Calculated properties

Formula & Space group & Case & Method & Remark & Result \\
\hline
Ru1 Ti4 & I4/m, #87 & - & r2SCAN meta-GGA & - & density of states within about 0.2 eV of the Fermi level 1.255 states/eV per atom \\
Co2 Ge1 Si1 Y2 & Imma, #74 & - & r2SCAN meta-GGA & doubtful: the cells may be in different spin or electronic states, so their differences needn't come from the stated change & energy of mixing from YCoSi and YCoGe in the P4/nmm structure 5.069 meV/atom \\
As1 Cd2 I1 & I-42d, #122 & 2 GPa & vdW-DF3-opt2 & - & volume 32 Å³/atom \\
Ni1 Sn1 & P6_3/mmc, #194 & - & SG4 & - & lowest optical phonon at the zone centre (negative if imaginary) 141.6 cm⁻¹ \\
Ge2 Hf1 O4 & P4_2/mbc, #135 & - & DFT (PBEsol) & - & static permittivity 18 \\
HfSe2 & R-3m & at 1 GPa & HSE06+D3 & - & volume 25 Å³/atom \\
SnGe3S8 & C2/m & - & r2SCAN+D3(BJ) & without LO-TO splitting & top optical phonon 403 cm-1 \\
Bi1 Ga2 Sr1 & P4/mmm, #123 & - & r2SCAN meta-GGA & - & energy of formation -0.3 eV/atom \\
SnHfO3 & P21/m & - & r2SCAN meta-GGA & - & density 7.942 g/cm³; mean distance to the nearest neighbour 2.131 Å; lattice constant a 5.408 Å; lattice constant b 3.401 Å; lattice constant c 8.075 Å; β of the conventional cell 103.7 ° \\
Cs2InBiI6 & R-3 & - & MS-B86bl & - & energy of formation -1.0 eV/atom \\
Ga4 S1 Se2 Te3 & P1, #1 & - & DFT (PBEsol) & - & bulk modulus 29 GPa \\
As2 Ca1 Mg1 Rb2 & P-4m2, #115 & - & DFT (PBEsol) & - & calculated smallest direct gap 1.227 eV \\